First-principles data

At the r2SCAN level, the (110) surface of Sn$_4$Co (space group I4$_1$/acd, No. 142) (film 6.5 angstroms in thickness) (remark: doubtful) shows a theoretical electronic band gap of 0.00 eV.
According to GAM, aluminum at the gallium position (Al$_{\mathrm{Ga}}$) in GaZn$_3$Pt$_4$ (space group C2/m, No. 12) (1 in every 4 substituted) has an electronic DOS in a window of about ±0.4 eV centered on the Fermi energy of 0.228 states/eV per atom.
At the SG4 level, a (10-10) film of MgAl2B6 (about 14 Å thick ({11-20} on the underlying hexagonal axes), with In for the outermost Al) shows an electronic DOS in a window of about ±0.2 eV centered on the Fermi energy of 0.169 states/eV per atom.
According to MACE-MPA-0 (machine-learned potential), Ti2NbSi6 (space group C222) has a K$_0$ of 191 GPa.
According to LDA, Na2AgI2Cl (space group Immm) has a K$_0$ of 29 GPa.
At the MACE-MPA-0 (machine-learned potential) level, GaRu$_2$V (space group P4$_2$/mmc, No. 131) shows a cell volume per atom of 13.7 Å³ per atom.
At the PBEsol level, the (001) surface of NaInSi2O6 (space group C2/c) (7.7 Å film) shows an EA of 4.57 eV.
At the PBEsol level, the neutral aluminum vacancy (V$_{\mathrm{Al}}$) in AlInBSb$_3$ (space group Imm2, No. 44) (30-atom host supercell, chemical potentials taken from the elemental phases) shows an energy of formation of 1.04 eV.
According to HISS, niobium at the ruthenium position (Nb$_{\mathrm{Ru}}$) in B2 AlRu (space group Pm$\bar{3}$m, No. 221) (1 in every 16 substituted) has an electronic DOS in a window of about ±0.4 eV centered on the Fermi energy of 0.329 states/eV per atom.
At the PBEsol+DMFT level, Cd substituting for Sn in Pd9Sn2Bi (space group P4/mmm) (25% Cd) shows a long-time d-shell moment in the paramagnet (maximum over sites) of 0.011 μ_B and a largest instantaneous d-shell magnetic moment of 0.672 μ_B.
At the r2SCAN+rVV10 level, Al$_7$Co$_2$Mn$_6$Ge (space group P4mm, No. 99) (distant pair) (remark: doubtful: it includes the strain energy of another functional's geometry) shows a pair binding energy (negative = bound) of 0.064 eV.
At the optB88-vdW level, WTaSSe$_3$ (space group P3m1, No. 156) shows an electronic DOS in a window of about ±0.4 eV centered on the Fermi energy of 0.363 states/eV per atom.